According to r2SCAN ΔSCF on r2SCAN+rVV10 geometries, a Co atom (in C11H10Co2O5; bonded to 4 C, and to 4 Co of the surface) of the adsorbed product of the step CCTBA → CO* + C11H10Co2O5* (CCTBA dissociates at its Co-C bond) on bare Co(0001) (coverage 1.19 per nm²) (remark: its lab check passed, but had no case like this; the product may have lower forms; about the mean of a spin-split line; less sure for a transition metal in a compound) has a core-level Co 2p3/2 binding-energy shift (relative to the substrate's own line) of 0.56 eV, an initial-state part of the Co 2p3/2 shift (relative to the substrate's own line) of 0.06 eV and a final-state (screening) part of the Co 2p3/2 shift (relative to the substrate's own line) of 0.50 eV.